{"compound": "silver at the [1-10] tilt Σ11 (113) symmetric coincidence-site-lattice grain boundary in FCC Ir", "system": "solute concentration at the boundary of 1 atom/0.86 nm²", "method": "RPBE", "remark": "the same calculation in r2SCAN missed its lab check", "solute segregation energy to the lowest-energy site from a substitutional site in bulk Ir (negative if bound) [eV]": -0.43}
{"compound": "the gas-phase reaction In(NEtMe)3 + NH3 → In(NH2)(NEtMe)2 + HNEtMe", "method": "transition-state theory on PBE0-D3(BJ)", "remark": "not checked against measurements; the saddle lies below the separated products; the reactants first form a complex; the barrier from the reactants' complex may be much higher", "log10 of the pseudo-first-order rate coefficient (s⁻¹) at 200 °C under 100 Pa of the co-reactant": 5.7, "log10 of the pseudo-first-order rate coefficient (s⁻¹) at 300 °C under 100 Pa of the co-reactant": 5.1, "log10 of the pseudo-first-order rate coefficient (s⁻¹) at 400 °C under 100 Pa of the co-reactant": 4.6}
{"compound": "Y–O bond cleavage in YF2(H2O)-OY(OH)2(H2O) (a cluster model of Y2O3) by F⁻ in aqueous solution", "system": "3 additional explicit water molecules, 1 M etchant, alternative to the lowest pathway found, incoming group binds to the metal first", "method": "r2SCAN-D4/SMD//B3LYP-D4", "remark": "this method missed its lab check; the metal has fewer neighbors than in many solids, so may react far more easily than its film; the metal may hold too few waters; ωB97M-V's barriers on metals are below measured ones; forms with a further bridge, which can be much lower, were left out", "free energy of activation ΔG_act (25 °C, max. rise from reactants or any prior minimum) [kJ/mol]": 42.6}
{"compound": "unmodified ruthenium (0001)", "system": "ordered monolayer of the thiol C12H23F3S (R-SH → RS* + ½ H2, R = 12,12,12-trifluorododecyl), 4.54 molecules/nm², 2 per cell", "method": "rev-vdW-DF2", "remark": "this kind of calculation missed its lab check", "film thickness from the topmost atom of the uncoated substrate to the topmost atom of the monolayer, ignoring hydrogen [angstrom]": 14.9}
{"compound": "amorphous HfO2 with 6.7 OH/nm²", "system": "reaction O-H* + Hf(OtBu)4 → O-Hf(OtBu)3* + tBuOH (Hf(OtBu)4 = tetrakis(tert-butoxo)hafnium) at a full inhibitor layer of aniline (bound by aniline + OH* → C6H6N* + H2O; 4.2 per nm²), 10 Pa gas pressure, 1.19 nm² cell", "method": "transition-state theory on rev-vdW-DF2//r2SCAN+rVV10", "remark": "not checked against measurements; a surface atom is drawn up, over an unknown barrier; an unconfirmed saddle; crowded by its periodic images; one patch of a glass that a learned potential made; the separated products may be too high; with estimated vibrations", "log₁₀ of the net reaction rate per surface site (s⁻¹) at 150 °C, side reactions ignored": -26.8, "log₁₀ of the net reaction rate per surface site (s⁻¹) at 250 °C, side reactions ignored": -23.2, "log₁₀ of the net reaction rate per surface site (s⁻¹) at 350 °C, side reactions ignored": -20.8}
{"compound": "Os2Al3-type Ru2Al3(110) with one adsorbed F atom per cell", "system": "155 Å² surface cell", "method": "LAK + Boltzmann transport", "remark": "the same calculation in r2SCAN missed its lab check on pure metals", "diffuse scattering fraction 1 - p (0 for specular scattering)": 0.553, "resistivity increase due to surface scattering times film thickness, per surface, for thick films, averaged over the direction of current flow [μΩ cm nm]": 28.36, "resistivity increase due to surface scattering times film thickness, per surface, for thick films carrying current along [1-10] [μΩ cm nm]": 19.37, "resistivity increase due to surface scattering times film thickness, per surface, for thick films carrying current along [001] [μΩ cm nm]": 37.37, "diffuse surface scattering cross section per defect [Å²]": 22.7, "Δ(ρt) relative to the clean surface, per defect per nm² [μΩ cm nm]": 11.62}
{"compound": "Si (elemental silicon)", "space_group": "Fd-3m", "system": "V_Si at the 90° Shockley partial dislocation line, Burgers vector 1/6⟨112⟩, line along ⟨110⟩, glide plane (111), core structure: glide set, with the single-period reconstruction, one defect per 15.4 Å of line", "method": "DFT-r2SCAN", "separation between the most favourable binding site and the centre of the dislocation core in charge state 0 [angstrom]": 1.4, "ΔV/V (Voronoi) of its most favorable site in the clean core (q = 0) [%]": -1.2}
{"compound": "near-interface oxygen vacancy in a-Al2O3/a-InGaZn4O7", "system": "site with 1 Ga, 1 In and 1 Zn neighbors in amorphous InGaZn4O7, 3.8 Å away from interface 2", "method": "HISS", "remark": "one site in one model; the defect moves or rebonds away from this site; a nearby site is lower; a lower state of another sort isn't counted; not converged with the cell's size; a lower structure may be missing; the same calculation in HSE06 missed its lab check", "trap energy E_T − E_V for the +2/0 transition, with respect to the a-InGaZn4O7 valence band [eV]": 2.33}
{"compound": "a-In–Ga–Zn–O with cation ratio In:Ga:Zn = 1:3:2", "system": "H atom (neighbours Ga at 1.65 Å (which has 4 O), Zn at 2.05 Å (4 O); nearest O at 2.65 and 2.68 Å) at interstitial H (charge -1; as H on metal; nearest metals Ga at 1.6 Å, Zn at 2.0 Å, Ga at 2.6 Å, Ga at 2.9 Å and Ga at 3.0 Å)", "method": "LAK on r2SCAN geometries", "remark": "such values missed their lab check, which had only other elements; a learned potential made the glass; usually not the lowest form at this charge", "²H quadrupolar coupling constant (C_Q) [MHz]": 0.055, "electric-field-gradient (EFG) asymmetry η": 0.15}
{"compound": "6-atom palladium nucleus on the surface of monolayer MoS2", "system": "lowest in energy among the flat-lying isomers", "method": "r2SCAN+rVV10", "closest Pd···Pd contact within the cluster [angstrom]": 2.76, "shortest distance to a surface S atom [angstrom]": 2.26, "cluster charge by Bader (QTAIM) partitioning [e]": 0.50, "sum of the Hirshfeld spin moments of the cluster atoms [μ_B]": 0.0, "adhesion energy relative to the free cluster frozen in its supported geometry (positive = bound) [eV]": 7.89}
{"compound": "adsorbed Rh6 cluster on an α-cristobalite SiO2(101) slab with areal densities of 2.4 nm⁻² for OSi(CH3)3 and 2.4 nm⁻² for OH", "system": "lowest total energy among the structures sampled, no cluster-surface reaction", "method": "r2SCAN+rVV10", "remark": "this method missed its lab check; an atom lies within the surface; may include a change of the surface itself; includes the cost of raising sunken adatoms to the surface; rests on an intact structure that is metastable against reacting with the surface", "binding energy per atom relative to isolated adatoms (positive = bound) [eV]": 1.50, "single-atom removal energy, referenced to an isolated adatom on the surface [eV]": 2.34}
{"compound": "reaction Mo((CH3)3CN)2(N(CH3)2)2* + O* → Mo((CH3)3CN)2(CH3NCH2)(N(CH3)2)* + OH* on Mo(110) precovered with 4.6 O per nm²", "system": "1.75 nm² surface supercell", "method": "optB88-vdW//rev-vdW-DF2", "remark": "the same calculation in rev-vdW-DF2 missed its lab check on clean surfaces' barriers", "energy barrier measured from the isolated adsorbed reactants [eV]": 1.70}
{"compound": "Mo3Al", "space_group": "Pm-3n", "system": "randomly placed Al atoms on Mo sites, 6.2 per 100 lattice sites, or 8% of the Mo sites", "method": "LDA on PBEsol geometries", "density of states at the Fermi level [states/(eV atom)]": 0.48}
{"compound": "a-In–Ga–Zn–O with cation ratio In:Ga:Zn = 2:2:1", "system": "In atom (bonded to 5 O; 3.32 Å from the defect) at interstitial H (charge +1; as a hydroxyl; nearest metals Zn at 2.3 Å, In at 2.5 Å, Zn at 2.6 Å, In at 2.6 Å and In at 2.8 Å)", "method": "DFT-r2SCAN", "remark": "not checked against measurements; a learned potential made the glass; without the cell's charged background, about 0.2 eV higher per unit of positive charge; with the core hole its sign may differ", "initial-state ΔBE(In 1s) vs. the In mean in the defect-free film [eV]": 0.14, "In 1s binding energy shift in the initial-state approximation, relative to the same atom without the defect [eV]": 0.04}
{"compound": "InGaZnO4 (amorphous, OH-terminated, rearranged) with Br substituted for OH at an areal density of 5.2 nm⁻²", "system": "surface unit cell of 1.16 nm²", "method": "r2SCAN+rVV10", "remark": "a rebuilt layer, which a real surface needn't reach; one patch of a glass that a learned potential made", "highest occupied state of the slab's upper half relative to the vacuum level [eV]": -7.26, "conduction band minimum of the slab's upper half relative to vacuum [eV]": -5.16}
{"compound": "MgO", "space_group": "Fm-3m", "system": "Ga on Mg's site, charge +1, no free-carrier scattering", "method": "PBEsol (partly with r2SCAN force constants) + T-matrix and Boltzmann transport", "remark": "the same calculation in r2SCAN missed its lab check on dopants that give free carriers; the defect's scattering is probably a little low", "defect density required to reduce the lattice thermal conductivity by 10% at 300 K [cm^-3]": 4.3e+19, "defect density required to reduce the lattice thermal conductivity by 50% at 300 K [cm^-3]": 7.4e+20}